DFT results

Within r2SCAN, an In atom (bonded to 6 O; 3.02 Å from the defect) at interstitial H (charge -1; as H on metal; nearest metals Ga at 1.7 Å, In at 1.8 Å, Zn at 3.0 Å, In at 3.0 Å and Zn at 3.1 Å) in a-InGaZnO (In:Ga:Zn = 2:1:2) (remark: not checked against measurements; a learned potential made the glass; usually not the lowest form at this charge; includes a lasting rearrangement of the glass; without the cell's charged background, about 0.2 eV higher per unit of positive charge; with the core hole its sign may differ) is found to have an initial-state In 1s core-level binding energy shift relative to the In average in the defect-free film of -0.05 eV and a defect-induced initial-state shift in the In 1s binding energy of the same atom of -0.04 eV.

Within r2SCAN, an In atom (neighbours O at 2.02, 2.06, 2.10, 2.16 and 2.28 Å; nearest metal Ga at 3.11 Å; 2.38 Å from the defect) at an O vacancy (charge +2; the missing O was bonded to 1 In and 2 Ga; nearest metals In at 2.4 Å, Ga at 2.5 Å, Ga at 2.6 Å, Ga at 2.8 Å and Ga at 3.2 Å) in amorphous indium gallium oxide with an atomic In:Ga ratio of 1:2 (remark: not checked against measurements; a learned potential made the glass; includes a lasting rearrangement of the glass; without the cell's charged background, about 0.2 eV higher per unit of positive charge; with the core hole its sign may differ) is found to have an initial-state In 1s core-level binding energy shift relative to the In average in the defect-free film of -0.20 eV and a defect-induced initial-state shift in the In 1s binding energy of the same atom of 0.45 eV.

An In atom (bonded to 6 O; 3.83 Å from the defect) at an O vacancy (charge +2; the missing O was bonded to 2 In and 2 Zn; nearest metals Zn at 2.3 Å, In at 2.4 Å, In at 2.4 Å, Zn at 2.7 Å and In at 3.8 Å) in amorphous indium zinc oxide with an atomic In:Zn ratio of 5:1 was studied in r2SCAN (remark: not checked against measurements; a learned potential made the glass; without the cell's charged background, about 0.2 eV higher per unit of positive charge; with the core hole its sign may differ), where its initial-state In 1s core-level binding energy shift relative to the In average in the defect-free film equals 0.07 eV and its defect-induced initial-state shift in the In 1s binding energy of the same atom equals 0.07 eV.

Within r2SCAN, an In atom (bonded to 5 O; 3.67 Å from the defect) at an O vacancy holding one H (charge +1; as H on metal; the missing O was bonded to 1 In and 2 Ga; nearest metals Ga at 1.9 Å, Ga at 2.2 Å, In at 2.8 Å, In at 3.4 Å and In at 3.5 Å) in a-InGaZnO (In:Ga:Zn = 3:1:1) (remark: not checked against measurements; a learned potential made the glass; without the cell's charged background, about 0.2 eV higher per unit of positive charge; with the core hole its sign may differ) is found to have an initial-state In 1s core-level binding energy shift relative to the In average in the defect-free film of -0.47 eV and a defect-induced initial-state shift in the In 1s binding energy of the same atom of -0.09 eV.